Simulation summary

When WPbS2Se2 (P3m1) is calculated with r2SCAN+rVV10 (remark: doubtful: it includes the strain energy of another functional's geometry), the ΔEf is -0.15 eV atom⁻¹.

When tetragonal TlBiSSe (P4/mmm) is calculated with DFT-PBE, the ΔEf is -0.23 eV atom⁻¹.

We ran DFT-PBEsol on orthorhombic CoNiSi (Amm2) and found that its ΔEf is -0.48 eV atom⁻¹.

When tetragonal LaYGa₂O₆ (P4/mmm) is calculated with PW91 (remark: doubtful: it includes the strain energy of another functional's geometry), the ΔEf is -2.51 eV atom⁻¹.

We ran DFT-PBEsol on kesterite Cu₂ZnSiSe₄ and found that its ΔEf is -0.39 eV atom⁻¹.

We ran DFT (LDA) on trigonal GeSSe (P3m1) and found that its ΔEf is -0.24 eV atom⁻¹.

When tetragonal AlBiO₄ (I4̄) is calculated with DFT-r2SCAN (remark: doubtful: it includes the strain energy of another functional's geometry), the ΔEf is -1.63 eV atom⁻¹.

When Sn3Si3C4Ge2 (P3m1) is calculated with r2SCAN+rVV10, the ΔEf is 0.48 eV atom⁻¹.

We ran PBE+D3 on orthorhombic Zn₃PSb (Pmm2) (remark: doubtful: it includes the strain energy of another functional's geometry) and found that its ΔEf is -0.01 eV atom⁻¹.

When monoclinic Ni₇AuIn₄ (P2/m) is calculated with MACE-MPA-0 (machine-learned potential), the ΔEf is -0.07 eV atom⁻¹.

When orthorhombic CdSn₅S₆ (Cmm2) is calculated with rev-vdW-DF2, the ΔEf is -0.43 eV atom⁻¹.

We ran DFT (LDA) on tetragonal ordered CuGa₀.₅Al₀.₅Te₂ (I4̄) and found that its ΔEf is -0.19 eV atom⁻¹.

We ran PET-MAD-S 1.6 (machine-learned potential) on HfVSi2 (Pmmm) and found that its ΔEf is -0.29 eV atom⁻¹.

We ran SevenNet-0 (machine-learned potential) on SiSn (P63mc) and found that its ΔEf is 0.16 eV atom⁻¹.

When Sn2TiSe3Te3 (P3m1) is calculated with PBE+D3(BJ), the ΔEf is -0.42 eV atom⁻¹.

When rhombohedral Li₄AuInPb₂ (R3̄m) is calculated with revPBE (remark: doubtful: it includes the strain energy of another functional's geometry), the ΔEf is -0.32 eV atom⁻¹.

We ran DFT (LDA) on rhombohedral ordered CdS₀.₅Se₀.₅ (R3m) (remark: doubtful: it includes the strain energy of another functional's geometry) and found that its ΔEf is -0.60 eV atom⁻¹.

When tetragonal Zr₅Co₄Ni (P4/mmm) is calculated with DFT-PBE, the ΔEf is -0.32 eV atom⁻¹.

When orthorhombic SrMgMn₂O₅ (Pmmm) is calculated with DFT-PBEsol (remark: not the ground state), the ΔEf is -2.03 eV atom⁻¹.

When monoclinic AuInBr₄ (C2/m) is calculated with PBE+D3(BJ), the ΔEf is -0.65 eV atom⁻¹.

When monoclinic ordered Bi₂S₁.₅Te₁.₅ (C2/m) is calculated with rVV10, the ΔEf is -0.31 eV atom⁻¹.

We ran DFT-PBEsol on trigonal MgSiNSb (P3m1) and found that its ΔEf is -0.37 eV atom⁻¹.

We ran optB88-vdW on hexagonal ZrMoN₂ (P6̄m2) and found that its ΔEf is -1.09 eV atom⁻¹.

When HfWTi2O8 (Pm) is calculated with vdW-DF-C09, the ΔEf is -3.10 eV atom⁻¹.